{"compound": "VBiTe", "space_group": "Pmn21", "method": "SevenNet-0 (machine-learned potential)", "remark": "not the ground state", "volume [Å^3/atom]": 25}
{"compound": "Rb2PN5", "space_group": "Fmmm, No. 69", "method": "r2SCAN+D3(BJ)", "ω_max(Γ) of the simulation cell [cm-1]": 2087, "mixing energy relative to RbN3 and RbP3 in the I4/mcm structure [meV atom⁻¹]": 82.37}
{"compound": "Zn5HgSe6", "space_group": "C222, No. 21", "method": "DFT (r2SCAN)", "volume [Å^3/atom]": 24}
{"compound": "TiS3", "space_group": "Cmcm", "system": "+0.75% biaxial strain in the (010) plane", "method": "r2SCAN+D3(BJ)", "remark": "without LO-TO splitting", "top zone-centre optical mode [cm-1]": 572, "measured": "unstrained TiS3 (P21/m): highest zone-centre phonon = 562 cm⁻¹ (298 K, Ag mode, Raman)"}
{"compound": "In2Rh3Nb", "space_group": "P4/mmm, No. 123", "method": "HSE03", "DOS within ~0.2 eV of EF [states/eV per atom]": 0.447, "Voigt–Reuss–Hill shear modulus [GPa]": 75.36, "isotropic Young's modulus in the Voigt–Reuss–Hill (VRH) scheme [GPa]": 199.2, "elastic stiffness constant C11 [GPa]": 272.3, "elastic stiffness constant C12 [GPa]": 127.8, "elastic stiffness constant C13 [GPa]": 153.9}
{"compound": "BiAgSrBa", "space_group": "F-43m, No. 216", "system": "+4.5% biaxial strain in the (111) plane", "method": "hybrid DFT (HSE06)", "calculated bandgap [eV]": 0.2}
{"compound": "InAl2Y6Li3", "space_group": "Immm, No. 71", "method": "rev-vdW-DF2", "DOS within ~0.4 eV of EF [states/eV per atom]": 0.821}
{"compound": "GaInB2N4", "space_group": "Amm2, No. 38", "system": "+2.4% uniaxial strain along [010]", "method": "DFT (r2SCAN)", "minimum optical phonon frequency ω_min at the Γ point (imaginary modes negative) [cm-1]": -193.1, "mean clamped-ion dielectric constant": 5.925, "long-wavelength refractive index n∞ averaged over polarisation directions": 2.434}